formula; space group; case; functional; result; measured
MgHgZn2S4; P3m1; -; GGA-PBEsol; mean electron effective mass 0.14 m_e; -
AgP2; P21/c; +3% shear strain between [001] and [010]; SevenNet-0 (machine-learned potential); lowest optical phonon at the zone centre (negative if imaginary) 37.73 cm⁻¹; -
HfO7Sr3Ti; #107; -; r2SCAN meta-GGA; volume 13.8 Å³/atom; -
aluminium nitride (AlN); -; biaxially strained by -1.5% in the (0001) plane, cell otherwise fixed; HSE06@PBE; theoretical band gap 5.76 eV; unstrained AlN (wurtzite, P63mc): band gap = 6.2 eV (300 K, direct)